Sn2SrCaTi4O12 (space group I4/mmm) / LDA (remark: doubtful) / CBM effective mass 0.58 mₑ
In6SSe5 (space group Cm, monoclinic) / r2SCAN+rVV10 / CBM effective mass 0.11 mₑ
BeMg3S3Se (space group R3m, rhombohedral) / RPBE / CBM effective mass 0.25 mₑ
O6Si2SnZn (space group C2/c, monoclinic) / rSCAN (remark: doubtful) / CBM effective mass 1.17 mₑ